Calculated properties

Task: estimate the optB88-vdW//rev-vdW-DF2 result for Co(tmeda)Cl2 adsorbed on Si-terminated CoSi2(111) precovered with 8.1 H per nm² (1.49 nm² cell, tmeda: tetramethylethylenediamine) (remark: the same calculation in rev-vdW-DF2 missed its lab check on clean surfaces; an adsorbed state may be short-lived; it may split as it lands; the layer has a lower arrangement that the search missed).
Answer: surface binding energy of the adsorbate, Eb (negative if bound) -2.71 eV

Q: What does rev-vdW-DF2 give for NO(ads) on clean Al(111) (molecular adsorbate, areal density 0.91 nm⁻²) (remark: the same calculation in r2SCAN+rVV10 missed its lab check; at best metastable, as a reacted form is lower in r2SCAN+rVV10)?
A: The adsorption energy, negative when adsorption is favourable is -2.95 eV.

Task: estimate the r2SCAN+rVV10 result for hexafluorobutadiene adsorbed on Si0.5Ge0.5(100), with OH on each dimer's Si and H on its Ge, on alternate sides of the row (molecular adsorbate, areal density 0.82 nm⁻²) (remark: not checked against measurements; one random arrangement of the alloy; at best metastable, as a reacted form is lower in r2SCAN+rVV10).
Answer: adsorption energy, negative when adsorption is favourable -0.50 eV

Q: What does r2SCAN+rVV10//rev-vdW-DF2 give for MoCl4 on NH-precovered Mo(110) (10.7 NH/nm²) (slab area 1.12 × 10⁻¹⁴ cm² per cell) (remark: the same calculation in rev-vdW-DF2 missed its lab check on clean surfaces; an adsorbed state may be short-lived)?
A: The surface binding energy of the adsorbate, Eb (negative if bound) is -3.08 eV.

Task: estimate the rev-vdW-DF2 result for Zn(C2H5)2 adsorbed on the clean (110) surface of IrO2 (molecular adsorbate, areal density 0.83 nm⁻²) (remark: the same calculation in r2SCAN+rVV10 missed its lab check; the thin slab distorts; at best metastable, as a reacted form is lower in r2SCAN+rVV10).
Answer: adsorption energy, negative when adsorption is favourable -1.90 eV

Q: What does r2SCAN+rVV10 give for HBr adsorption on GaAs(110) bearing Ga–OH and As–H terminations, one per top atom (molecular adsorbate, areal density 0.74 nm⁻²) (remark: not checked against measurements; the surface is metastable, as it has a lower form; at best metastable, as a reacted form is lower in r2SCAN+rVV10)?
A: The adsorption energy, negative when adsorption is favourable is -0.28 eV.

Q: What does r2SCAN+rVV10 give for MeOH adsorbed on TiN(111), with a full layer of F in the places of the next N (molecular adsorbate, areal density 1.08 nm⁻²) (remark: not checked against measurements; an idealized termination)?
A: The adsorption energy, negative when adsorption is favourable is -0.24 eV.

Q: What does optB88-vdW//rev-vdW-DF2 give for RhCl3 on CO-precovered Rh(111) (9.9 CO/nm²) (slab area 1.01 × 10⁻¹⁴ cm² per cell) (remark: the same calculation in rev-vdW-DF2 missed its lab check on clean surfaces)?
A: The surface binding energy of the adsorbate, Eb (negative if bound) is -1.70 eV.

Q: What does rev-vdW-DF2//r2SCAN+rVV10 give for octafluorocyclobutane adsorbed on aminated monoclinic HfO2(001), with 3.8 bridging NH2 and 3.8 bridging OH per nm² (molecular adsorbate, areal density 0.95 nm⁻²) (remark: not checked against measurements; the surface is metastable, as it has a lower form)?
A: The adsorption energy, negative when adsorption is favourable is -0.31 eV.

Task: estimate the rev-vdW-DF2//r2SCAN+rVV10 result for Zr(NEtMe)4 adsorbed on GaN(0001), with NH2 on three in four of the top Ga atoms and NH3 on the rest (molecular adsorbate, areal density 0.95 nm⁻²) (remark: not checked against measurements; the slab has an unscreened polarization field).
Answer: adsorption energy, negative when adsorption is favourable -0.81 eV

Q: What does r2SCAN+rVV10//rev-vdW-DF2 give for SiCl4* on Mo3Si(110) (Si-terminated) with 16.3 O per nm² pre-adsorbed (slab area 1.35 × 10⁻¹⁴ cm² per cell) (remark: the same calculation in rev-vdW-DF2 missed its lab check on clean surfaces; the surface itself rearranges; the layer rearranges into a lower form than its reference; the search may have missed a lower arrangement of the layer; may include a further rebuilding of the surface)?
A: The surface binding energy of the adsorbate, Eb (negative if bound) is -0.48 eV and the coverage-induced change in adsorption energy from the clean surface (positive if weaker) is -0.01 eV.

Task: estimate the HSE06-D3//r2SCAN+rVV10 result for adsorbed AsH3 on an isolated S-deficient MoS2 monolayer, one out of every 16 upper-face S atoms being absent (molecular adsorbate, areal density 0.72 nm⁻²) (remark: not checked against measurements).
Answer: adsorption energy, negative when adsorption is favourable -0.43 eV

Q: What does r2SCAN+rVV10//rev-vdW-DF2 give for atomic I adsorbed on Ru(0001) precovered with 3.1 Me-amd per nm² (1.59 nm² cell, Me-amd: N,N'-dimethylacetamidinate) (remark: the same calculation in rev-vdW-DF2 missed its lab check on clean surfaces)?
A: The surface binding energy of the adsorbate, Eb (negative if bound) is -3.42 eV.

Q: What does r2SCAN+rVV10//rev-vdW-DF2 give for PtCl2(CO)2 adsorbed on silicon-terminated PtSi(011) (lattice axes b < a < c) with a precoverage of 15.8 Si per nm² (slab area 1.58 × 10⁻¹⁴ cm² per cell) (remark: the same calculation in rev-vdW-DF2 missed its lab check on clean surfaces; the surface itself rearranges; an adsorbed state may be short-lived; the search may have missed a lower arrangement of the layer)?
A: The surface binding energy of the adsorbate, Eb (negative if bound) is -1.38 eV.

Task: estimate the rev-vdW-DF2 result for SiCl4 on the Si-terminated tetragonal WSi2(112) surface at an initial O coverage of 2.4 atoms/nm² (slab area 1.24 × 10⁻¹⁴ cm² per cell) (remark: this method missed its lab check on clean surfaces; the layer rearranges into a lower form than its reference).
Answer: surface binding energy of the adsorbate, Eb (negative if bound) -0.44 eV and coverage-induced change in adsorption energy from the clean surface (positive if weaker) -0.03 eV

Q: What does rev-vdW-DF2 give for SiHCl3 adsorbed on Ni/Si-terminated NiSi(111) precovered with 1.9 (EtCp) per nm² (slab area 1.54 × 10⁻¹⁴ cm² per cell) (remark: this method missed its lab check on clean surfaces)?
A: The surface binding energy of the adsorbate, Eb (negative if bound) is -0.52 eV.

Task: estimate the rev-vdW-DF2 result for N2O adsorbed on an Ir(111) slab already carrying 2.5 Me-amd per nm² (1.61 nm² cell, Me-amd: N,N'-dimethylacetamidinate) (remark: this method missed its lab check on clean surfaces).
Answer: surface binding energy of the adsorbate, Eb (negative if bound) -1.06 eV

Task: estimate the RPBE-D3//r2SCAN+rVV10 result for C2H4 adsorbed on Ge(100)-(2×1), with one Cl on each dimer atom (coverage 0.78 per nm², intact) (remark: not checked against measurements; at best metastable, as a reacted form is lower in r2SCAN+rVV10).
Answer: adsorption energy, negative when adsorption is favourable -0.17 eV

Task: estimate the rev-vdW-DF2 result for SiBr2I2 adsorbed on Mo/Si-terminated tetragonal MoSi2(110) (remark: this method missed its lab check).
Answer: surface binding energy of the adsorbate, Eb (negative if bound) -2.98 eV and formation energy referenced to gas-phase HBr, SiH4, HI and H2 -5.80 eV

Q: What does ωB97M-V//r2SCAN+rVV10 give for MoO2Cl2 on fluorinated anatase TiO2(001) with on-top F at 4.7 nm⁻² (molecular adsorbate, areal density 0.78 nm⁻²) (remark: not checked against measurements; the real surface's reconstruction is left out)?
A: The adsorption energy, negative when adsorption is favourable is -1.36 eV.

Q: What does rev-vdW-DF2 give for Al(C2H5)3 coadsorbed with a pre-existing acetylacetonate adlayer (1.2 acac per nm²) on an Al/Ni-terminated NiAl(110) slab (1.64 nm² cell, acac: acetylacetonate) (remark: this method missed its lab check on clean surfaces)?
A: The surface binding energy of the adsorbate, Eb (negative if bound) is -1.25 eV.

Q: What does RPBE-D3//r2SCAN+rVV10 give for WCl5 adsorbed on the fluorinated wurtzite ZnO(10-10) surface with a surface F density of 11.9 nm⁻² (molecular adsorbate, areal density 0.75 nm⁻²) (remark: not checked against measurements; partly dissociated, with a bond stretched by over 18%; the surface is metastable, as it has a lower form; at best metastable, as a reacted form is lower in r2SCAN+rVV10; a bond of the surface opens)?
A: The adsorption energy, negative when adsorption is favourable is -0.82 eV.

Task: estimate the optB88-vdW//rev-vdW-DF2 result for CH3CHO(ads) on Ni(111) (remark: the same calculation in rev-vdW-DF2 missed its lab check).
Answer: surface binding energy of the adsorbate, Eb (negative if bound) -0.90 eV and formation energy taking CH4(g), H2O(g) and H2(g) as reference states 1.59 eV

Task: estimate the vdW-DF2 result for aniline inhibitor adsorbed on uncovered Cu(110) (molecular adsorbate, areal density 0.93 nm⁻²) (remark: the same calculation in r2SCAN+rVV10 missed its lab check).
Answer: adsorption energy, negative when adsorption is favourable -0.84 eV

Q: What does rev-vdW-DF2//r2SCAN+rVV10 give for MoO2Cl2 on fluorinated hexagonal La2O3(0001) exposing 15.0 F per 100 Å² (molecular adsorbate, areal density 0.83 nm⁻²) (remark: not checked against measurements; one of several forms of this termination; the surface is metastable, as it has a lower form)?
A: The adsorption energy, negative when adsorption is favourable is -0.81 eV.

Task: estimate the rev-vdW-DF2//r2SCAN+rVV10 result for PH3 adsorbed on graphite(0001) (molecular adsorbate, areal density 0.77 nm⁻²) (remark: not checked against measurements).
Answer: adsorption energy, negative when adsorption is favourable -0.20 eV

Task: estimate the RPBE//rev-vdW-DF2 result for HI on I-precovered (7.3 nm⁻²) Al-terminated γ-TiAl(110) (slab area 1.37 × 10⁻¹⁴ cm² per cell) (remark: the same calculation in rev-vdW-DF2 missed its lab check on clean surfaces; the surface itself rearranges; the layer rearranges into a lower form than its reference; the layer has a lower arrangement that the search missed; the search may have missed a lower arrangement of the layer; may include a further rebuilding of the surface).
Answer: surface binding energy of the adsorbate, Eb (negative if bound) 0.14 eV and coverage-induced change in adsorption energy from the clean surface (positive if weaker) 0.12 eV

Task: estimate the rev-vdW-DF2 result for Rh(CH2CHCH2)(CO)2 on Al/Rh-terminated RhAl(110) with 4.0 preadsorbed Al(CH3) per nm² (slab area 1.01 × 10⁻¹⁴ cm² per cell) (remark: this method missed its lab check on clean surfaces; an adsorbed state may be short-lived).
Answer: surface binding energy of the adsorbate, Eb (negative if bound) -2.54 eV and coverage-induced change in adsorption energy from the clean surface (positive if weaker) 0.42 eV

Q: What does ωB97M-V//r2SCAN+rVV10 give for CHF3 adsorbed on fluorinated bixbyite In2O3(111), with 3.4 bridging F per nm² (coverage 0.56 per nm², intact) (remark: not checked against measurements)?
A: The adsorption energy, negative when adsorption is favourable is -0.57 eV.

Q: What does optB88-vdW//rev-vdW-DF2 give for CH3 on Si-terminated MnP-type RhSi(011) (cell axes b < a < c) pre-covered with 20.2 Rh/nm² (slab area 1.58 × 10⁻¹⁴ cm² per cell) (remark: the same calculation in rev-vdW-DF2 missed its lab check on clean surfaces)?
A: The surface binding energy of the adsorbate, Eb (negative if bound) is -2.30 eV and the coverage-induced change in adsorption energy from the clean surface (positive if weaker) is 0.33 eV.

Q: What does RPBE//rev-vdW-DF2 give for SiH3Cl adsorbed on Co/Si-terminated CoSi(100) precovered with 0.6 iPr-dad per nm² (1.56 nm² cell, iPr-dad: 1,4-diisopropyl-1,4-diazabutadiene) (remark: the same calculation in rev-vdW-DF2 missed its lab check on clean surfaces; it may split as it lands)?
A: The surface binding energy of the adsorbate, Eb (negative if bound) is -0.76 eV.

Q: What does RPBE//rev-vdW-DF2 give for AlI on the (001) face of Al/Cu-terminated η2-CuAl in the b < c < a setting (remark: the same calculation in rev-vdW-DF2 missed its lab check)?
A: The surface binding energy of the adsorbate, Eb (negative if bound) is -1.58 eV and the formation energy relative to Al(s), HI(g) and H2(g) is -1.17 eV.